Simulation summary

1. As₃Bi₂TeY₆ in C2/m: r2SCAN+rVV10 nearest neighbours (Y–As) 2.90 Å, nearest neighbours (Y–Bi) 3.10 Å, nearest neighbours (Y–Te) 3.13 Å
2. V3Co4Ga in P4/mmm: r²SCAN site moments (Co) 1.33 μB
3. Mn4Co4GeSi3 in Pm: r²SCAN electrons per atom (filled shells, Mn 3d) 5.7, band centre from the Fermi level (filled shells, Mn 3d) -2.97 eV, electrons per atom (filled shells, Co 3d) 8.0, band centre from the Fermi level (filled shells, Co 3d) -2.28 eV, electrons per atom (filled shells, Ge 4s) 1.4, band centre from the Fermi level (filled shells, Ge 4s) -9.98 eV
4. cesium nickel scandium fluoride CsNiScF₆ in Imma: HSE sizes of the largest moments within atomic spheres (Ni) 1.76 μB
5. copper cobalt oxide Cu₅Co₁₉O₃₂ in Cm: r2SCAN+U energy above hull 19 meV/atom, density 6.21 g/cm³
6. Ta-Rh-Au compound TaRh₂Au in P4/mmm: r²SCAN reflectance (450 nm) 63 %, reflectance (550 nm) 60 %, reflectance (633 nm) 59 %, reflectance (650 nm) 58 %
7. manganese cobalt germanide MnCoGe in Ima2: r²SCAN plasma frequency 2.55 eV, rms Fermi velocity 3.44 ×10⁵ m/s, resistivity times mean free path 32.0 ×10⁻¹⁶ Ω m², lowest plasma frequency 1.97 eV, highest plasma frequency 2.97 eV, resistivity times mean free path along best axis 23.2 ×10⁻¹⁶ Ω m²
8. PdAuTe4 in P2/m: r2SCAN+rVV10 width of hyperbolic range 0.00 eV, mean interband ε2 from 800 to 2500 nm 49
9. Ca-Mg-Pt-In compound CaMgPtIn in Cmc2₁: r²SCAN elastic constant (C44) 30.1 GPa, elastic constant (C55) 53.7 GPa, elastic constant (C66) 33.9 GPa
10. cesium barium manganese iodide CsBaMn₂I₈ in P3̄: r2SCAN+U+rVV10 states at Fermi level with spin-orbit coupling 0.48 per eV per atom
11. C₁₂H₁₀Cl₂N₆O₈ in P1̄: HSE theoretical band gap 2.98 eV
12. thallium bismuth manganese chloride TlBiMn₂Cl₈ in P1̄: r2SCAN+U+rVV10 net moment 0.00 μB per atom
13. sodium gold uranium telluride NaAuUTe₃ in Cmcm: r2SCAN+rVV10 distance to the next valence band of its spin 0.00 eV
14. potassium copper telluride KCu₃Te₂ in C2/m: r²SCAN field gradient Vzz (K) -0.83 ×10²¹ V/m², field gradient's asymmetry (K) 0.32, quadrupole coupling size (K) 1.22 MHz, highest NQR line (K) 0.618 MHz
15. Hf-W-Bi compound Hf₆WBi₂ in P6̄2m: r²SCAN mean Bader charge (Hf) 0.96 e, mean Bader charge (W) -2.48 e, mean Bader charge (Bi) -1.64 e
16. Nb-Re compound Nb₄Re in R3̄m: r²SCAN width of hyperbolic range 0.00 eV, mean interband ε2 from 800 to 2500 nm 52